monoclinic BaPtCuBi2 in P21/m by r2SCAN+rVV10 => elastic constant (C46) 9.6 GPa
monoclinic Zr2Fe7 in C2/m by r2SCAN => elastic constant (C33) 208 GPa
orthorhombic AgBi2IrO8 in Cmmm by r2SCAN => elastic constant (C44) 18.7 GPa
orthorhombic ScMgZn6 in Amm2 by r2SCAN => elastic constant (C44) 1.7 GPa
CrMn2FeN in P4/mmm by r2SCAN => elastic constant (C44) 28.6 GPa
tetragonal Y2NbIr4Ga3 in P-4m2 by r2SCAN => elastic constant (C44) 18.6 GPa
tetragonal Y2ScIn in P4/mmm by r2SCAN => elastic constant (C66) 20.5 GPa
monoclinic BaAgN in C2/m by r2SCAN+rVV10 => elastic constant (C46) 0.0 GPa
monoclinic CaMn5O7 in P21/m by r2SCAN+U => elastic constant (C11) 215 GPa, elastic constant (C12) 87.2 GPa, elastic constant (C13) 82.7 GPa, elastic constant (C22) 195 GPa, elastic constant (C23) 100 GPa, elastic constant (C33) 238 GPa
cubic Sc2Ni6B in Fm-3m by r2SCAN => elastic constant (C44) 21.0 GPa
tetragonal La2HfPt3Ge4 in P-4m2 by r2SCAN => elastic constant (C44) 18.3 GPa
monoclinic CoSn3Te in P21 by r2SCAN+rVV10 => elastic constant (C25) -0.2 GPa
monoclinic La3CoGa2 in C2/c by r2SCAN => elastic constant (C11) 84.3 GPa, elastic constant (C12) 39.9 GPa, elastic constant (C13) 31.8 GPa, elastic constant (C22) 99.6 GPa, elastic constant (C23) 44.3 GPa, elastic constant (C33) 89.8 GPa
FeAl2Si2 in C2/m by r2SCAN => elastic constant (C44) 101 GPa, elastic constant (C55) 86.1 GPa, elastic constant (C66) 76.7 GPa, elastic constant (C15) -1.4 GPa, elastic constant (C25) 3.9 GPa, elastic constant (C35) 17.9 GPa
tetragonal Fe5Zn4 in I4/mmm by r2SCAN (remark: elastically unstable) => elastic constant (C66) -12.4 GPa
Hf2Fe7 in C2/m by r2SCAN => elastic constant (C35) -0.3 GPa